Simulation summary

With DFT-HSE06, we obtain for substitutional Nb on the Hf site in La3HfBi5 [P6_3/mcm, No. 193] (1 in 4) an energy of substitution of 0.98 eV.

Calculations on LaPdAs(11-20) surface [P6_3/mmc, No. 194] (8.7 Å film) with DFT-r2SCAN yield a mean nearest-neighbor separation of 2.676 Å, a height difference between the highest and lowest nuclei in the film of 6.783 Å and a closest atom–atom distance of 2.491 Å.

With DFT-PBEsol, we obtain for MgCuP [F-43m, No. 216] a hole eff. mass (directional harmonic avg.) of 0.214 m0, a G_VRH of 41.28 GPa, a Hill-averaged Young's modulus of 107.1 GPa, an elastic stiffness coefficient c11 of 141.9 GPa and an elastic stiffness coefficient c12 of 61.18 GPa.

With BEEF-vdW, we obtain for a neutral Ni vacancy defect (10-fold site) in LaNi6Cu6 [C2/m, No. 12] (26-atom cell) a DOS near E_F (about ±0.4 eV) of 0.785 states/eV per atom.

Calculations on Rb3RhF6 [P-3m1, No. 164] with PBEsol+DMFT yield a highest long-lived on-site d-electron moment in the paramagnetic (PM) phase of 0.020 μ_B and a maximum short-time (τ = 0) d-shell moment of 0.796 μ_B.

With DFT-HSE06, we obtain for ScInS2 [P6_3/mmc, No. 194] an average electron effective mass of 0.40 m0.

With HSEsol, we obtain for the (10-10) surface of Ag2Cr2TiSe6 [P-31m] (10.8 Å film) a calculated electronic band gap of 0.69 eV.

With DFT-r2SCAN, we obtain for ScFeC2(100) surface [P4/nmm, No. 129] (6.6 Å film) a DOS near E_F (about ±0.2 eV) of 0.327 states/eV per atom, a spin polarization near the Fermi level of -8.25 % and a maximum local spin moment of 2.882 μ_B.

With DFT-r2SCAN, we obtain for Mg4Hf4Cu3AgZn4 [P-43m, No. 215] (remark: doubtful) a DOS near E_F (about ±0.4 eV) of 0.358 states/eV per atom.

With r2SCAN+D3(BJ)-ATM, we obtain for a substitutional Ge atom in hcp aluminum (2.08% Ge) a DOS near E_F (about ±0.4 eV) of 0.398 states/eV per atom.

Calculations on neutral interstitial O in V5B2Ge [I4/mcm, No. 140] (32-atom cell) with SOGGA11 yield a DOS near E_F (about ±0.4 eV) of 0.472 states/eV per atom.

With DFT-r2SCAN, we obtain for Ti4Ir4Si3Ge [Pm, No. 6] an average distance from Si to its 9 nearest neighbors of 2.569 Å and an average distance from Ge to its 9 nearest neighbors of 2.607 Å.

Calculations on SrIrBN [P4/nmm, No. 129] with DFT-HSE06 yield a DOS near E_F (about ±0.2 eV) of 0.273 states/eV per atom.

Calculations on Fe4NiIn2 [C2/m, No. 12] with DFT-PBEsol yield a magnetization M of 1.33 Bohr magnetons per atom.

Calculations on substitutional Sn on the In site in HfPdIn [P31m, No. 157] (1 in 9) with rev-vdW-DF2 (remark: doubtful: it includes the strain energy of another functional's geometry) yield an energy of substitution of 0.20 eV.

As measured, undoped K2CdSnS4 (monoclinic) has a band gap of 2.2 eV. With BEEF-vdW, we obtain for a neutral S vacancy defect (site 1 of 2) in K2CdSnS4 [C2, No. 5] (32-atom cell) a calculated max. energy gap near E_F of 1.897 eV and a calculated HOMO-LUMO gap of 1.897 eV.